DFT results

When the reaction YCl2* + F* → Y vacancy + YFCl2(g) at a top Y atom (originally bonded to 8 F) on (010) facet of YF₃ (simulation cell with a 1.66 nm² cross-section parallel to the surface) is calculated with ωB97M-V//r2SCAN+rVV10 (remark: not checked against measurements), the desorption energy of the volatile etch product is 6.54 eV.